Simulation summary

Calculations on Nb14RuPd intermetallic [Cmmm] with r2SCAN yield an energy of formation of -0.10 eV/atom. Calculations on C15H13ClN2O3 [P-1] with r2SCAN+rVV10 yield an energy of formation of -0.17 eV/atom. Calculations on the silver mercury fluoride Ag2HgF6 [P-1] with r2SCAN+rVV10 yield an energy of formation of -1.40 eV/atom. Calculations on the barium manganese tin selenide Ba2MnSnSe5 [Cmc2_1] with r2SCAN+rVV10 yield an energy of formation of -1.40 eV/atom. Calculations on Pd3NiTiHf2As4 [Pm] with r2SCAN yield an energy of formation of -0.81 eV/atom. With r2SCAN, we obtain for Pd4AgAu intermetallic [P2/c] an energy of formation of -0.03 eV/atom. With r2SCAN, we obtain for Rh4AuIn5 intermetallic [P4/mmm] an energy of formation of -0.43 eV/atom. With r2SCAN, we obtain for Ta2Nb2Pd intermetallic [I4/mmm] an energy of formation of -0.10 eV/atom. Calculations on Ni2Al intermetallic [Pnma] with r2SCAN yield an energy of formation of -0.50 eV/atom. Calculations on the thallium copper nickel bromide Tl3Cu2NiBr9 [P-3m1] with r2SCAN+U+rVV10 yield an energy of formation of -0.64 eV/atom. Calculations on the cobalt titanium niobium oxide CoTiNbO6 [P4_2nm] with r2SCAN+U yield an energy of formation of -2.55 eV/atom. With r2SCAN+rVV10, we obtain for Tl2HfB2O6 [R-3m] an energy of formation of -2.50 eV/atom. With r2SCAN, we obtain for the sodium protactinium uranium nitride Na4PaU3N8 [R-3m] an energy of formation of -1.31 eV/atom. With r2SCAN+rVV10, we obtain for AgTlTeCl6 [P312] an energy of formation of -0.84 eV/atom. With r2SCAN+rVV10, we obtain for the calcium bismuth arsenide Ca2BiAs2 [P4/mbm] an energy of formation of -0.94 eV/atom. Calculations on La2Zn3Ga4Sn intermetallic [P-4m2] with r2SCAN yield an energy of formation of -0.52 eV/atom. With r2SCAN, we obtain for Mn7Co [Im-3m] an energy of formation of -0.02 eV/atom. With r2SCAN+rVV10, we obtain for C18H12Cl2MnN6 [P-1] an energy of formation of -0.09 eV/atom. Calculations on HfNiAl intermetallic [P-62m] with r2SCAN yield an energy of formation of -0.67 eV/atom. Calculations on the barium indium bismuth oxide Ba2InBiO [P2_1/m] with r2SCAN+rVV10 yield an energy of formation of -1.58 eV/atom. Calculations on Sr2CdZn4Sn3 intermetallic [P-4m2] with r2SCAN yield an energy of formation of -0.40 eV/atom. With r2SCAN, we obtain for the scandium chromium sulfide Sc3CrS6 [R-3] an energy of formation of -1.86 eV/atom. With r2SCAN, we obtain for the nickel indium arsenide Ni3InAs [Pmmn] an energy of formation of -0.21 eV/atom. With r2SCAN, we obtain for Zr3CuAu2Al3 intermetallic [P-62m] an energy of formation of -0.61 eV/atom. Calculations on AgGa2 intermetallic [P-3m1] with r2SCAN yield an energy of formation of 0.05 eV/atom. With r2SCAN+U, we obtain for Cu3DyPb2Sr2O8 [P4/mmm] an energy of formation of -1.99 eV/atom. With r2SCAN+rVV10, we obtain for Zr2Te3 [C2/c] an energy of formation of -0.99 eV/atom. Calculations on TlAcB2O6 [C2/c] with r2SCAN yield an energy of formation of -2.48 eV/atom. Calculations on RhTeI [C2/m] with r2SCAN+rVV10 yield an energy of formation of -0.42 eV/atom. With r2SCAN, we obtain for SrMg2In2 intermetallic [I4/mmm] an energy of formation of -0.38 eV/atom. Calculations on the titanium tantalum gallium carbide TiTa3Ga2C2 [P3m1] with r2SCAN yield an energy of formation of -0.67 eV/atom. Calculations on Fr3Au4 intermetallic [Cmcm] with r2SCAN yield an energy of formation of -0.29 eV/atom.